Fe3Ni2Ir4 [C2/m] by r2SCAN → maximum local spin magnetic moment μ_spin within a sphere 3.03 μ_B
rhombohedral PtPd2Ca [R-3m] by r2SCAN → bare intraband plasma frequency ħω_p 3.22 eV, smallest principal Drude plasma energy ħω_p 2.87 eV, energy of the lowest plasmon mode 8.92 eV, plasmonic FOM (−Re ε/Im ε) at 633 nm 0.46, opaque-surface solar absorptance α_sol 37 %, T_lum (film thickness 10 nm) 26 %
monoclinic Cs2Mg(SCN)4·2H2O [C2/c] by r2SCAN+rVV10 → C11 40.4 GPa, C12 12.6 GPa, C13 12.0 GPa, C22 44.7 GPa, C23 9.6 GPa, C33 27.3 GPa
ZrV5P3 [P21/m] by r2SCAN → zirconium 4d occupation number per atom 3.2, occupied Zr 4d band centre relative to E_F -3.14 eV, vanadium 3d occupation number per atom 4.1, occupied V 3d band centre relative to E_F -2.23 eV, phosphorus 3p occupation number per atom 3.8, occupied P 3p band centre relative to E_F -5.04 eV
monoclinic Mo7Hf2Dy2O28 [C2/c] by r2SCAN → dysprosium 5d occupation number per atom 1.1, occupied Dy 5d band center relative to the valence band maximum -3.17 eV, hafnium 5d occupation number per atom 1.6, occupied Hf 5d band center relative to the valence band maximum -3.53 eV, molybdenum 4d occupation number per atom 3.4, occupied Mo 4d band center relative to the valence band maximum -3.94 eV
tetragonal Ga2Pt4Y [P42/mnm] by r2SCAN → worst-axis resistivity scaling figure of merit ρ_0 × λ 28.0 ×10⁻¹⁶ Ω m²
orthorhombic GaPd2Y [Pnma] by r2SCAN → calculated electronic band gap 0.00 eV
tetragonal Sn2PdCa2 [P4/mbm] by r2SCAN → DOS at E_F 0.24 per eV per atom